Computed values

* (101)-oriented MnPd4Al5 surface (P4/mmm), 11.8 Å film: DFT (r2SCAN) near-Fermi-level density of states (DOS, window half-width ≈ 0.2 eV) 0.386 states/eV per atom, spin polarisation near the Fermi level -8.21 %, maximum site-projected spin moment 3.870 μB
* Ti2NbAl5 (I4/mmm): DFT (r2SCAN) near-Fermi-level density of states (DOS, window half-width ≈ 0.2 eV) 0.569 states/eV per atom
* (100)-oriented YZn2Ga2 surface (I4/mmm), 10.1 Å film: hybrid DFT (HSE06) (remark: doubtful) near-Fermi-level density of states (DOS, window half-width ≈ 0.2 eV) 0.435 states/eV per atom
* Pt2AuAg8 (C2/m), (100) surface, 21.0 Å film: r²SCAN+rVV10 near-Fermi-level density of states (DOS, window half-width ≈ 0.2 eV) 0.323 states/eV per atom
* (10-11)-oriented CaMg3 surface (P63/mmc), 3.9 Å film: MS-PBEl (remark: doubtful) near-Fermi-level density of states (DOS, window half-width ≈ 0.2 eV) 0.656 states/eV per atom
* NbMn2S6 (C2/m): r²SCAN+rVV10 near-Fermi-level density of states (DOS, window half-width ≈ 0.2 eV) 0.323 states/eV per atom, spin polarisation near the Fermi level -62.82 %, maximum site-projected spin moment 2.867 μB
* (11-20)-oriented Hf4ZnInC2 surface (P-6m2), 4.9 Å film: DFT (r2SCAN) near-Fermi-level density of states (DOS, window half-width ≈ 0.2 eV) 0.766 states/eV per atom
* (11-20)-oriented Hf2Ni3CuAl2 surface (P3m1), 8.2 Å film: hybrid DFT (HSE06) near-Fermi-level density of states (DOS, window half-width ≈ 0.2 eV) 0.441 states/eV per atom
* Mg3PdZn, (110) film, about 9 Å thick (on the ordered crystal's own axes), with In for the outermost Mg: hybrid DFT (HSE06) near-Fermi-level density of states (DOS, window half-width ≈ 0.2 eV) 0.303 states/eV per atom
* sudovikovite (PtSe2), sheet, 4 layers: DFT (r2SCAN) near-Fermi-level density of states (DOS, window half-width ≈ 0.2 eV) 0.186 states/eV per atom
* NiAu (P4/nmm): DFT (PBEsol) near-Fermi-level density of states (DOS, window half-width ≈ 0.2 eV) 1.071 states/eV per atom, mean Fermi velocity ⟨v_F⟩ 2.679 10⁵ m/s, maximum site-projected spin moment 0.473 μB
* (010)-oriented NbMo4 surface (Fmmm), 9.0 Å film: HISS near-Fermi-level density of states (DOS, window half-width ≈ 0.2 eV) 0.655 states/eV per atom
* (010)-oriented Sr6GeN2 surface (C2/m), 10.5 Å film: r²SCAN+D3(BJ) near-Fermi-level density of states (DOS, window half-width ≈ 0.2 eV) 0.492 states/eV per atom
* (100)-oriented ScPd2Cu surface (I4/mmm), 10.1 Å film: DFT (r2SCAN) near-Fermi-level density of states (DOS, window half-width ≈ 0.2 eV) 0.412 states/eV per atom
* LaAg2Si2 (I4/mmm): hybrid DFT (HSE06) near-Fermi-level density of states (DOS, window half-width ≈ 0.2 eV) 0.209 states/eV per atom
* VPdS2 (P-6m2), (11-20) surface, 6.1 Å film: r²SCAN+SOC near-Fermi-level density of states (DOS, window half-width ≈ 0.2 eV) 0.587 states/eV per atom